| formula | space group | case | method | result |
|---|---|---|---|---|
| FeCo2Ga | Fm-3m | Au substituting for Fe, 1 in 8 | AM05 | near-Fermi-level density of states (DOS, window half-width ≈ 0.4 eV) 0.617 states/eV per atom; spin polarisation of the electronic states near the Fermi level -27.56 %; largest local magnetic moment (spin contribution) 2.735 μB |
| CaAg₂Sn | #59 | Sr incorporated on the Ca sublattice, 1 in 8 | N12 | near-Fermi-level density of states (DOS, window half-width ≈ 0.4 eV) 0.258 states/eV per atom |
| beta-niobium hemicarbide | - | - | vdW-DF3-opt2 | near-Fermi-level density of states (DOS, window half-width ≈ 0.4 eV) 0.509 states/eV per atom |
| MnCo₂Ge | #225 | W incorporated on the Mn sublattice, 1 in 8 | LDA | near-Fermi-level density of states (DOS, window half-width ≈ 0.4 eV) 0.692 states/eV per atom; spin polarisation of the electronic states near the Fermi level -9.46 %; total magnetization of the cell 38.36 μB; largest local magnetic moment (spin contribution) 2.983 μB |
| Ti2GaN | P63/mmc | C substituting for N, 25% C | LDA | near-Fermi-level density of states (DOS, window half-width ≈ 0.4 eV) 0.432 states/eV per atom |
| PdIn | #221 | Y incorporated on the Pd sublattice, 1 in 16 | r²SCAN+SOC | near-Fermi-level density of states (DOS, window half-width ≈ 0.4 eV) 0.398 states/eV per atom |
| Nb2IrCo3 | P63/mmc | neutral Co vacancy, 36-atom cell | PBEsol | near-Fermi-level density of states (DOS, window half-width ≈ 0.4 eV) 1.306 states/eV per atom; spin polarisation of the electronic states near the Fermi level -1.06 %; total magnetization of the cell 1.539 μB; largest local magnetic moment (spin contribution) 0.489 μB |
| SmNi₄Sn₂ | #140 | - | HSE06 | near-Fermi-level density of states (DOS, window half-width ≈ 0.4 eV) 0.620 states/eV per atom; spin polarisation of the electronic states near the Fermi level 32.24 %; largest local magnetic moment (spin contribution) 5.792 μB |